Formula	Space group	System	Method	Remark	Result
the reaction CHCHCCHCHCHC* → CHCCHCHCHC* + CH* on Ni/Si-terminated NiSi(010) (axes b < a < c)	-	-	optB88-vdW//rev-vdW-DF2	the same calculation in rev-vdW-DF2 missed its lab check; the surface itself rearranges; the barrier may be too low, as DFT didn't follow the whole path	ETS − EIS, with the adsorbed reactant as initial state 1.28 eV
H/Si(110) (initially one H atop each surface Si) with 1.6 × 10¹⁴ cm⁻² of added HCl	-	recoil ejection of H from the surface, kick along the outward normal to the H atom, which has 1 H-Si bond to the surface and lies 1.12 Å below the highest atom, 1.25 nm² cell at 0 K, one trajectory after a recoil of 4.086 eV	r2SCAN molecular dynamics	-	outward z-displacement of H at time 1.95 fs 0.54 Å; outward z-displacement of H at time 4.07 fs 1.07 Å; outward z-displacement of H at time 6.24 fs 1.50 Å; outward z-displacement of H at time 10.89 fs 2.06 Å; outward z-displacement of H at time 17.52 fs 2.53 Å; outward z-displacement of H at time 27.1 fs 3.03 Å
gaseous SeMe(SH)	-	name: methyl(sulfanyl)selenium	binary-encounter-Bethe (BEB) theory on G0W0 levels//ωB97X-D3(BJ)	this method missed its lab check	peak electron-impact total ionization cross section (TICS) 12.2 Å²
monoclinic HfO₂	-	interstitial Cu neighboring Ba incorporated on the Hf sublattice, charge -3	r2SCAN	such values missed their lab check, which had only other elements	initial-state Hf 4f core-level binding-energy shift relative to the perfect crystal (single atom 2.7 Å from the defect center, lower value of the 2 inequivalent sites at that distance) -0.90 eV; initial-state ΔEB(Hf 4f) w.r.t. perfect crystal (one atom at r = 2.7 Å from defect center, higher-valued of 2 site types at this r) -0.70 eV; initial-state shift in Hf 4f core-electron binding energy (ΔCEBE) from its perfect-crystal value, for a single atom 2.9 Å from the defect center -0.92 eV; initial-state shift in Hf 4f core-electron binding energy (ΔCEBE) from its perfect-crystal value, for a single atom 3.9 Å from the defect center -0.91 eV
substitutional Ta at a site 0.3 Å below the Ru(101̄1) surface	-	-	rev-vdW-DF2	this method missed its lab check on pure metals	substitutional formation energy E_form (Ta supplied by solid tantalum, Ru removed to solid ruthenium) -0.78 eV; energy of segregation from the corresponding site 4.4 Å deep to this site (negative if favorable) -0.03 eV
gas-phase abstraction MoH2(EtCp)2 + CH3 → MoH(EtCp)2 + CH4	-	-	transition-state theory with Eckart tunneling on PBE0-D3(BJ)//ωB97X-D3(BJ)	not checked against measurements	log10 rate constant (cm3 molecule-1 s-1, 100 °C, high-P limit) -13.0; log10 rate constant (cm3 molecule-1 s-1, 200 °C, high-P limit) -13.0; log10 rate constant (cm3 molecule-1 s-1, 300 °C, high-P limit) -12.9; log10 rate constant (cm3 molecule-1 s-1, 400 °C, high-P limit) -12.9
ordered Ga₀.₇₅Al₀.₂₅P	P4̄3m	Mn incorporated on the Al sublattice, an ordered alloy	DD-RSH-CAM	this charge state isn't settled	nearest-neighbor Mn-P distance (charge state +1) 2.42 Å; displacement of Mn from the lattice site in charge state +1 0.02 Å; nearest-neighbor Mn-P distance (charge state 0) 2.44 Å; displacement of Mn from the lattice site in charge state 0 0.00 Å; nearest-neighbor Mn-P distance (charge state -1) 2.45 Å; displacement of Mn from the lattice site in charge state -1 0.00 Å
an Al vacancy near the interface of SiO2 on the polar faces of Al0.25Ga0.75N	-	1.4 Å into the Al0.25Ga0.75N from interface 2, the N face, (000-1), of Al0.25Ga0.75N against SiO2, at a site bonded to 4 N, Fermi level at the VBM of Al0.25Ga0.75N, against fcc Al	HSE06	one site in one model; a hybrid's energy for a metal is a doubtful reference; not checked against measurements	formation energy of the defect with charge q = -1 10.78 eV; formation energy of the defect with charge q = -2 12.89 eV; formation energy of the defect with charge q = -3 15.88 eV
amorphous Al₂O₃ with a surface OH density of 7.2 nm⁻²	-	C atom (in a molecule with no bond to the surface; bonded to H, 2 C and Ru; C-C 1.43 to 1.51 Å, C-Ru 2.24 Å; one of 2 alike) of intact adsorbed tricarbonyl(1,3-cyclohexadiene)ruthenium, coverage 0.90 per nm²	HSE06 ΔSCF on r2SCAN+rVV10 geometries	not checked against measurements; one small patch, and a learned potential made the glass; the surface is metastable, as it has a lower form	core-level C 1s binding-energy shift (relative to C bonded to H, 2 C and Ru in gaseous Ru(chd)(CO)3, C-C 1.43 to 1.51 Å, C-Ru 2.22 Å) -0.23 eV
amorphous In-Ga-Zn oxide (In:Ga:Zn = 1:4:1)	-	In atom (bonded to 6 O; 3.95 Å from the defect) at an O vacancy (charge 0; the missing O was bonded to 1 In and 2 Ga; nearest metals Ga at 1.3 Å, In at 1.9 Å, Ga at 2.0 Å, Zn at 3.3 Å and Ga at 3.4 Å)	LAK on r2SCAN geometries	such values missed their lab check, which had only other elements; a learned potential made the glass	¹¹⁵In NQCC (C_Q) -165 MHz
interstitial hydrogen near the interface of amorphous SiO₂ on (2̄01) β-Ga₂O₃	-	5.9 Å into the amorphous SiO2 from interface 2, bonded to 1 O at charge +1, bonded to 1 Si at charge -1	HISS	one site in one model; shallow levels aren't counted; includes a wider rearrangement of the stack; its depth differs with its charge	most stable charge state q with Fermi level at the valence-band maximum of β-Ga₂O₃ 1 e; equilibrium charge state for EF at EC of β-Ga₂O₃ -1 e
gaseous SiHClBr2	-	name: dibromochlorosilane	binary-encounter-Bethe (BEB) theory on Hartree-Fock orbitals with an ωB97M-V threshold	this method missed its lab check	peak electron-impact total ionization cross section (TICS) 13.5 Å²